Simulation summary

Formula; Symmetry; Case; Functional; Remark; Result
amorphous indium-gallium oxide (1:2 In:Ga); -; "O atom (bonded to 1 In and 3 Ga; 3.56 Å from the defect) at an O vacancy holding one H (charge -1; as H on metal; the missing O was bonded to 3 In and 1 Ga; nearest metals Ga at 1.8 Å, In at 2.2 Å, In at 2.4 Å, In at 2.7 Å and Ga at 2.8 Å)"; r2SCAN; "such values missed their lab check; a learned potential made the glass; metals trap two of the electrons, and in HSE06 such forms are almost never as stable as charge +1; includes a lasting rearrangement of the glass"; "quadrupole coupling C_Q of ¹⁷O -3.11 MHz; field-gradient asymmetry η 0.18"
alpha-quartz SiO2; P3221; Ge on Si's site next to Zr on Si's site, charge -1, spin 1/2, about C1 symmetry, nucleus: Zr with 5 O at 1.92 to 2.57 Å, part of the defect, 3.15 Å from the atom with the most spin; DD-PBE0 on HSE06 geometries; "a lower, rearranged state exists; the isotropic part lacks core polarization"; axial ⁹¹Zr hyperfine coupling b (A∥ = a + 2b) -0.27 MHz
reduced-density amorphous InGaZnO4 (ρ = 4.75 g cm⁻³); -; "H atom (neighbours Ga at 1.63 Å (which has 3 O), In at 2.25 Å (5 O); nearest O at 2.64 and 2.67 Å) at an O vacancy with one H 4.1 Å away (charge +1; as H on metal; the missing O was bonded to 2 Ga and 1 Zn; the metals nearest to the vacant site are Zn at 2.0 Å, Ga at 2.5 Å, Ga at 3.3 Å, In at 3.6 Å and In at 3.7 Å)"; r2SCAN; "such values missed their lab check, which had only other elements; a learned potential made the glass; includes a lasting rearrangement of the glass"; "quadrupole coupling C_Q of ²H 0.053 MHz; field-gradient asymmetry η 0.35"
hydroxylated hexagonal La2O3(0001), with 10.0 OH per nm²; -; band of the O-H stretch of weakly hydrogen-bonded OH bonded to Hf and two La (one mode per cell) at the reacting site after the step O-H* + O-HfCl3* → (O)2HfCl2* + HCl (earlier: HfCl4 binds at O-H and loses Cl as HCl), 1.2 nm² cell; rev-vdW-DF2; "not checked against measurements; one of several forms of this termination; the product may have lower forms"; infrared intensity (per cell, field normal to the surface) 0.5 km/mol
diamond (carbon); -; substitutional Pt impurity (Pt_{C}), charge -1, spin 3/2, about Td symmetry, nucleus: Pt with 4 C at 1.88 Å, part of the defect and with the most spin; PBEsol on HSE06 geometries; "transition-metal guests' couplings missed their lab check; the orbital term is left out, and may be large"; axial ¹⁹⁵Pt hyperfine coupling b (A∥ = a + 2b) 0.00 MHz
ZrN; Fm-3m; Br trapped at a vacancy of Zr, Br next to 6 N and 4 Zr; r2SCAN; rough, from a coarse k-mesh; relaxation volume 10.5 Å³
gaseous P(NEtMe)2(OH); -; name: bis(ethylmethylamino)(hydroxy)phosphine; binary-encounter-Bethe (BEB) theory on G0W0 levels//ωB97X-D3(BJ); not checked against measurements; "electron-impact ionization rate coefficient (Maxwellian electrons, kT = 2 eV) 9.1e-16 m³/s; electron-impact ionization rate coefficient (Maxwellian electrons, kT = 3 eV) 6.4e-15 m³/s; electron-impact ionization rate coefficient (Maxwellian electrons, kT = 5 eV) 3.9e-14 m³/s; electron-impact ionization rate coefficient (Maxwellian electrons, kT = 10 eV) 2e-13 m³/s"
diamond-cubic Ge; Fd-3m; Ga on Ge's site next to N on Ge's site, in its lowest form at each charge; DD-r2SCAN; -; "transition level above valence band (0/-1) 0.42 eV; pressure coefficient of the transition level's height above the valence band (0/-1) 24 meV/GPa; pressure coefficient of the transition level's depth below the conduction band (0/-1) 24 meV/GPa"
a-InGaZnO (In:Ga:Zn = 2:1:1); -; "In atom (bonded to 7 O; 2.88 Å from the defect) at interstitial H (charge +1; as a hydroxyl; nearest metals Zn at 2.5 Å, In at 2.5 Å, Ga at 2.7 Å, In at 2.7 Å and In at 2.9 Å)"; r2SCAN; "not checked against measurements; a learned potential made the glass; includes a lasting rearrangement of the glass; without the cell's charged background, about 0.2 eV higher per unit of positive charge; with the core hole its sign may differ"; "initial-state In 1s binding-energy shift (relative to its element's mean in the defect-free film) -0.10 eV; initial-state In 1s binding-energy shift (relative to the same atom without the defect) 0.26 eV"
hydroxylated α-Al2O3(0001), with 15.3 bridging OH per nm²; -; "C atom (in a molecule with no bond to the surface; bonded to 3 H and C; one of 3 alike) of intact adsorbed dicobalt hexacarbonyl tert-butylacetylene, coverage 0.73 per nm²"; PBEsol ΔSCF on r2SCAN+rVV10 geometries; its lab check passed, but had no case like this; core-level C 1s binding energy (from the vacuum level of the adsorbate-free surface, calibrated to one measured line) 289.46 eV
amorphous gallium-zinc oxide (1:1 Ga:Zn); -; "Ga atom (bonded to 4 O; 3.68 Å from the defect) at an O vacancy holding one H (charge -1; as H on metal; the missing O was bonded to 2 Ga and 1 Zn; nearest metals Ga at 1.2 Å, Ga at 1.7 Å, Zn at 2.7 Å, Ga at 3.5 Å and Zn at 3.6 Å)"; LAK on r2SCAN geometries; "such values missed their lab check; a learned potential made the glass; metals trap two of the electrons"; quadrupole coupling C_Q of ⁷¹Ga 10.9 MHz
CH3CH2OH* dissociation to CH3CHOH* and H* on the Rh(111) surface with 1.9 preadsorbed EtCp ligands per nm²; -; slab area 1.57 × 10⁻¹⁴ cm² per cell; rev-vdW-DF2; not checked against measurements; reaction energy (each species adsorbed separately) -0.08 eV
gallium phosphide; -; Mo dopant on a Ga site (Mo_{Ga}), minimum-energy configuration at every charge state; DD-r2SCAN; not checked against measurements; "transition level above valence band (+1/0) 1.01 eV; pressure coefficient of the transition level's height above the valence band (+1/0) -14 meV/GPa; pressure coefficient of the transition level's depth below the conduction band (+1/0) -4 meV/GPa"
crystalline GaAlAs2 (P-4m2) with 6.8×10²⁰ cm⁻³ of Se impurities at 3.12% As-site occupancy; -; long-range-ordered alloy, regularly spaced neutral dopants, constrained to the pristine r2SCAN cell, no SO coupling; TASK on r2SCAN geometries; not checked against measurements; "shift of the valence band edge on doping (aligned at the host's cores) -0.072 eV; spectral weight kept by the valence band edge 98 %; share of the valence band edge on Se 1.4 %; shift of the conduction band edge on doping (aligned at the host's cores) -0.084 eV; spectral weight kept by the conduction band edge 97 %; share of the conduction band edge on Se 2.3 %"
bare In0.5Ga0.5As (110) substrate; -; Cl atom (bonded to Cl, and to Ga of the surface) of intact adsorbed Cl2, at a coverage of 0.69/nm²; r2SCAN ΔSCF on r2SCAN+rVV10 geometries; "not checked against measurements; the alloy is an ordered stand-in; at best metastable, as a reacted form is lower"; initial-state part of the Cl 2p3/2 shift (relative to Cl bonded to Cl in gaseous Cl2) -0.31 eV
amorphous In-Ga oxide (In:Ga = 3:1); -; "In atom (bonded to 6 O; to 5 O without the defect; 2.56 Å from the defect) at interstitial H (charge -1; as a hydroxyl; nearest metals In at 2.6 Å, In at 2.6 Å, In at 2.7 Å, In at 2.7 Å and In at 3.1 Å)"; LAK on r2SCAN geometries; "such values missed their lab check, which had only other elements; a learned potential made the glass; metals trap two of the electrons, and in HSE06 such forms are almost never as stable as charge +1; includes a lasting rearrangement of the glass"; quadrupole coupling C_Q of ¹¹⁵In 245 MHz